{"compound": "one Al adatom on the Cu(100) surface biaxially compressed by 3%", "method": "transition-state theory on r2SCAN+rVV10", "remark": "not checked against measurements; the prefactor is assumed, and may be tenfold off", "per-path rate constant for adatom exchange with a surface atom at 25 °C [s⁻¹]": 0.017, "per-path rate constant for adatom exchange with a surface atom at 100 °C [s⁻¹]": 14, "per-path rate constant for adatom exchange with a surface atom at 250 °C [s⁻¹]": 31000, "per-path rate constant for adatom exchange with a surface atom at 400 °C [s⁻¹]": 2.2e+06}